First-principles data

Na3Cu3P2Se4S4 [P1, #1] by DFT-r2SCAN → average bond length from Se to its 2 closest atoms 2.334 Å
Ge4Sb2Te5Se [Pm] by r²SCAN+rVV10 → average bond length from Se to its 2 closest atoms 2.555 Å, average bond length from Te to its 2 closest atoms 2.746 Å